DFT results

amorphous InGaO_x (In/Ga = 1/5), In atom (with a share of the trapped electrons; neighbours O at 2.16, 2.19, 2.48 and 2.56 Å; nearest metal Ga at 2.61 Å; 1.82 Å from the defect) at an O vacancy with one H 3.2 Å away (charge -1; as H on metal; the missing O was bonded to 3 Ga; the metals nearest to the vacant site are Ga at 1.6 Å, In at 1.8 Å, Ga at 2.1 Å, Ga at 3.1 Å and Ga at 3.4 Å) by r²SCAN ΔSCF (remark: not checked against measurements; a learned potential made the glass; metals trap two of the electrons, and in HSE06 such forms are almost never as stable as charge +1; without the cell's charged background, about 0.2 eV higher per unit of positive charge) -> ΔEB(In 3d) with respect to the pristine-film In average -0.62 eV
amorphous InZnO_x (In/Zn = 5/1), In atom (neighbours O at 2.15, 2.17, 2.19, 2.26 and 2.42 Å; H at 1.86 Å; nearest metal In at 3.28 Å; 1.86 Å from the defect) at interstitial H (charge -1; as H on metal; nearest metals In at 1.9 Å, In at 2.0 Å, Zn at 2.7 Å, In at 2.9 Å and In at 3.5 Å) by HSE06 ΔSCF on r²SCAN geometries (remark: not checked against measurements; a learned potential made the glass; usually not the lowest form at this charge; includes a lasting rearrangement of the glass; without the cell's charged background, about 0.2 eV higher per unit of positive charge) -> ΔEB(In 3d) with respect to the pristine-film In average -0.21 eV
amorphous InZnO_x (In/Zn = 1/2), In atom (neighbours O at 2.08, 2.14, 2.15 and 2.18 Å; H at 1.87 Å; nearest metal In at 3.10 Å; 1.87 Å from the defect) at an O vacancy holding two H (charge 0; as two H on metals; the missing O was bonded to 2 In and 2 Zn; nearest metals In at 2.1 Å, Zn at 2.2 Å, Zn at 2.4 Å, In at 2.8 Å and Zn at 3.0 Å) by r²SCAN ΔSCF (remark: not checked against measurements; a learned potential made the glass; includes a lasting rearrangement of the glass) -> ΔEB(In 3d) with respect to the pristine-film In average 0.04 eV
amorphous SiO2 on amorphous InGaZnO4 (model 2), In atom (bonded to 6 O at 2.07 to 2.38 Å; 3.4 Å from the defect's centre; 0.1 Å into the amorphous InGaZnO4 from the interface) at an O vacancy with added H and F (charge +2; 0.9 Å into the amorphous InGaZnO4 from the interface) in a stack by PBEsol ΔSCF on HSE06 geometries (remark: atoms' shifts narrowly missed their lab check; one small model of the interface) -> In 3d binding energy shift relative to the average inside the defect-free amorphous InGaZnO4 0.68 eV, initial-state In 3d CLS vs. the mean line of the defect-free a-InGaZnO4 interior 0.48 eV, total minus initial-state In 3d BE shift, both measured from the mean line inside the amorphous InGaZnO4 with the defect absent 0.20 eV
amorphous In-Ga-Zn oxide (In:Ga:Zn = 2:3:1), In atom (with a share of the trapped electrons; neighbours O at 2.13, 2.16, 2.41 and 2.50 Å; nearest metal In at 2.92 Å; 2.57 Å from the defect) at interstitial H (charge -1; as a hydroxyl; nearest metals Ga at 2.4 Å, Ga at 2.5 Å, In at 2.6 Å, Ga at 2.7 Å and In at 2.9 Å) by r²SCAN ΔSCF (remark: not checked against measurements; a learned potential made the glass; it may ionize in a larger cell; metals trap two of the electrons, and in HSE06 such forms are almost never as stable as charge +1; without the cell's charged background, about 0.2 eV higher per unit of positive charge) -> ΔEB(In 3d) with respect to the pristine-film In average -0.60 eV
a-InGaZnO (In:Ga:Zn = 4:1:1), In atom (neighbours O at 2.12, 2.16, 2.19, 2.20 and 2.21 Å; H at 1.80 Å; nearest metal In at 2.96 Å; 1.8 Å from the defect) at an O vacancy holding two H (charge 0; as two H on metals; the missing O was bonded to 4 In; nearest metals In at 2.1 Å, In at 2.2 Å, In at 2.3 Å, In at 2.4 Å and Ga at 3.2 Å) by HSE06 ΔSCF on r²SCAN geometries (remark: not checked against measurements; a learned potential made the glass) -> ΔEB(In 3d) with respect to the pristine-film In average -0.15 eV
amorphous Al2O3 on amorphous InGaZnO4, In atom (bonded to 5 O at 2.07 to 2.37 Å and 1 N at 2.29 Å; bonded to the added N; 0.5 Å into the amorphous Al2O3 from the interface) at an O vacancy with added N (charge +5; 1.8 Å into the amorphous Al2O3 from the interface) in a stack by HSE06 ΔSCF (remark: atoms' shifts narrowly missed their lab check; one small model of the interface; includes a wider rearrangement of the stack; an unsure alignment; atoms move off their sites; the band offset between the layers probably has the wrong sign) -> In 3d binding energy shift relative to the average inside the defect-free amorphous InGaZnO4 1.39 eV
amorphous HfO2 film on amorphous In3GaZn2O8, In atom (bonded to 6 O at 2.14 to 2.37 Å; 2.9 Å from the defect's centre; 2.0 Å into the amorphous In3GaZn2O8 from the interface) at an O vacancy with added H (charge +3; 1.1 Å into the amorphous In3GaZn2O8 from the interface) in a stack by r²SCAN ΔSCF on HSE06 geometries (remark: atoms' shifts narrowly missed their lab check; one small model of the interface; includes a wider rearrangement of the stack; atoms move off their sites; the passivant doesn't stay bonded at the defect) -> In 3d core-level shift relative to the same atom in the defect-free structure 0.72 eV